First-principles data

Q: What does r2SCAN + SOC give for LaAgZnAs2 (P3m1) (remark: The undoped crystal's own electrons and holes change the coefficient by 10 μV/K or more up to 10¹⁸ per cm³ at 600 K and up to 10¹⁹ at 900 K, and the second set's often at heavier doping and lower temperature too. Those values hang on the gap, and on giving electrons and holes the same relaxation time. r2SCAN usually makes a gap too narrow. HSE06 gives these bands a gap of 0.71 eV)?
A: The undoped electrical conductivity over relaxation time at room temperature is 4.6e-05 ×10¹⁸ per Ω m s, the undoped electrical conductivity over relaxation time at 600 K is 0.024 ×10¹⁸ per Ω m s and the undoped electrical conductivity over relaxation time at 900 K is 0.30 ×10¹⁸ per Ω m s.

Task: estimate the HSE06 + SOC result for electrons as charge carriers in AlTlSe2 (#140).
Answer: thermoelectric power (TEP) at 900 K with doping of 1e+18 per cubic centimetre -420 μV/K, thermoelectric power (TEP) at 900 K with doping of 1e+19 per cubic centimetre -306 μV/K and thermoelectric power (TEP) at 900 K with doping of 1e+20 per cubic centimetre -141 μV/K

Task: estimate the r2SCAN+rVV10 and r2SCAN result for Sn2P2Se6 (#7).
Answer: position of the strongest infrared absorption band 428 cm⁻¹, intensity of the strongest IR band 272 km/mol, total integrated IR intensity 2668 km/mol and maximum polar-mode LO frequency ωLO 470 cm⁻¹

Task: estimate the DFT (r2SCAN) result for BaMg3TiN4 (Cm).
Answer: highest longitudinal piezoelectric constant e 0.33 C/m², max. longitudinal piezo coefficient d 2.7 pC/N, highest piezoelectric d constant for shear deformation 4.2 pC/N, absolute hydrostatic piezoelectric constant dh 0.9 pC/N, max. longitudinal piezo voltage constant g 19.8 mV m/N and highest thickness coupling coefficient k_t² 0.4 %

Q: What does HSE06 + SOC give for hole carriers in BaH4P2O4 (#68)?
A: The thermoelectric power (TEP) at 600 K with doping of 1e+18 per cubic centimetre is 686 μV/K, the thermoelectric power (TEP) at 600 K with doping of 1e+19 per cubic centimetre is 488 μV/K, the thermoelectric power (TEP) at 600 K with doping of 1e+20 per cubic centimetre is 291 μV/K and the thermoelectric power (TEP) at 600 K with doping of 1e+21 per cubic centimetre is 114 μV/K.

Task: estimate the DFT (r2SCAN) result for TiZrO4 (#1) (remark: signs depend on the cell's orientation).
Answer: d11 coefficient 0.8 pC/N, d12 coefficient 0.1 pC/N, d13 coefficient -0.5 pC/N, d14 coefficient 1.8 pC/N, d15 coefficient 5.9 pC/N and d16 coefficient -9.9 pC/N

Task: estimate the r2SCAN + SOC result for electrons as charge carriers in Na5H7Se4O18 (#2).
Answer: thermoelectric power (TEP) at 900 K with doping of 1e+18 per cubic centimetre -571 μV/K, thermoelectric power (TEP) at 900 K with doping of 1e+19 per cubic centimetre -374 μV/K, thermoelectric power (TEP) at 900 K with doping of 1e+20 per cubic centimetre -186 μV/K and thermoelectric power (TEP) at 900 K with doping of 1e+21 per cubic centimetre -47 μV/K

Q: What does DFT (r2SCAN) give for HoNiGe3 (Cmmm)?
A: The RMS Fermi speed is 0.71 ×10⁶ m/s, the ω_log is 12 meV, the λ-weighted rms phonon frequency √⟨ω²⟩ is 15 meV, the λ⟨ω²⟩ is 100 meV², the phonon energy at 50% of the integrated e-ph coupling strength λ is 12 meV and the high-energy cut-off of the phonon spectrum is 40 meV.